Computed values

r2SCAN meta-GGA predicts that Hf₄ZnC₃Te (#11) has a bulk modulus B0 of 146 GPa. r2SCAN meta-GGA gives CaMgHf₂N₄ (#166) a shear modulus of elasticity of 140 GPa and an elastic modulus of 336 GPa. HSEsol gives Tl2Ag7Zn16Al7Te32 (Cmm2) a formation enthalpy of -0.48 eV atom⁻¹. r2SCAN meta-GGA gives the (0 1 2) surface of ordered Ba₀.₅Ca₀.₅Pd₂Si₂ (#51) a work function Φ of 3.55 eV. r2SCAN meta-GGA gives the (3 1 0) surface of CaAu₈Al₄ (#139) a surface energy per unit area of 0.96 J m-2. r2SCAN+rVV10 gives the (01-16) surface of PdAlTe2 (P-3m1) a surface energy per unit area of 0.21 J m-2. r2SCAN meta-GGA gives ordered Cd₀.₅Zn₀.₅BeTe₂ (#82) a crystal density of 5.47 g/cm³, a decomposition energy (negative if stable) of 23 meV/atom and a cohesive energy of the solid of 2.90 eV atom⁻¹. r2SCAN meta-GGA gives the (102) surface of CoPt2 (I4/mmm) a surface energy per unit area of 1.97 J m-2. r2SCAN meta-GGA gives ordered W₃Ge₀.₅Si₀.₅ (#51) a bulk modulus B0 of 277 GPa. HSE06 hybrid DFT predicts that Cs₂NaYBr₆ (#166) has a calculated smallest direct gap of 5.44 eV. HSE06 hybrid DFT predicts that double perovskite La₂MgSnO₆ has a calculated smallest direct gap of 6.12 eV and a calculated E_gap with SO coupling of 5.87 eV. r2SCAN meta-GGA gives Ta7WGe16 (P222) a crystal density of 11.18 g/cm³, a decomposition energy (negative if stable) of 106 meV/atom and a density of states at the Fermi energy of 0.31 per eV per atom. r2SCAN+U+rVV10 gives KCoO₂ (#166) a formation enthalpy of -1.38 eV atom⁻¹. r2SCAN meta-GGA predicts that the (1 1 0) surface of Ni₃PdB₂ (#42) (spin-restricted) has a work function Φ of 4.80 eV. r2SCAN meta-GGA predicts that the (100) surface of Zr4NbGe3 (I4/mcm) has a surface energy per unit area of 1.99 J m-2. DFT (PBEsol) predicts that BaSrSiO₄ (#19) has a bulk modulus B0 of 86 GPa. r2SCAN+U+rVV10 gives ferripyrophyllite (FeSi₂O₅(OH)) (#2) a crystal density of 3.13 g/cm³ and a decomposition energy (negative if stable) of 24 meV/atom. Measurements on FeSi2O5(OH) (ferripyrophyllite, C2/m) find a density of 2.99 g/cm³ (measured specific gravity). r2SCAN meta-GGA gives the (2 1 1) surface of PtTi₄O₁₀ (#88) (on: cation) an E_ads (H₂O, metal/metalloid ion site) of -1.45 eV, an E_ads (NH₃, metal/metalloid ion site) of -2.30 eV and a ΔΔE_ads(H₂O − NH₃) at a metal/metalloid ion site of 0.85 eV. r2SCAN+rVV10 gives LuCdAsSe (P3m1) a crystal density of 7.21 g/cm³, a decomposition energy (negative if stable) of 32 meV/atom and a cohesive energy of the solid of 4.11 eV atom⁻¹. HSE06 hybrid DFT predicts that Li4Sr2CaSi2N6 (C2/m) has a calculated band gap Eg of 3.44 eV. r2SCAN meta-GGA predicts that CdGaAlSiP4 (I-4) has a shear modulus of elasticity of 48 GPa and an elastic modulus of 121 GPa. r2SCAN+rVV10 predicts that CaMgBi (#139) has a {001} Wulff area fraction of 32 %. HSE06 hybrid DFT predicts that ZnNi(CN)₄ (zinc tetracyanonickelate(II)) (#132) has a calculated band gap Eg of 5.27 eV. r2SCAN meta-GGA predicts that the (1 0 1) surface of Cd₁₅PbGe₈Si₈P₃₂ (#3) has a surface energy per unit area of 0.70 J m-2. r2SCAN meta-GGA gives BiHf23O48 (F222) a magnetic moment per atom of 0.00 Bohr magnetons per atom. r2SCAN+rVV10 predicts that Y₄O₃(O₂)₃ (#12) has a magnetic moment per atom of 0.00 Bohr magnetons per atom. r2SCAN meta-GGA gives CuV₂O₅ (#2) a bulk modulus B0 of 152 GPa. the study of doping limits (r2SCAN, against HSE06's band edges) gives ordered Ga₀.₈Al₀.₂N (#119) a p-type doping limit above the VBM of 0.23 eV and an n-type dopability limit below the conduction-band minimum (CBM) of -1.21 eV. r2SCAN+rVV10 gives Bi₂Ti₃O₉ (#46) a formation enthalpy of -2.65 eV atom⁻¹. DFT (PBEsol) predicts that Ca₃Hf₆N₈ (#164) has a crystal density of 9.70 g/cm³, a decomposition energy (negative if stable) of 29 meV/atom and a density of states at the Fermi energy of 0.28 per eV per atom. r2SCAN meta-GGA gives RbAlO₂ (rubidium aluminate) (#227) a crystal density of 3.71 g/cm³, a decomposition energy (negative if stable) of 21 meV/atom and a cohesive energy of the solid of 5.27 eV atom⁻¹. B3LYP gives CuBS₂ (#122) a magnetic moment per atom of 0.00 Bohr magnetons per atom.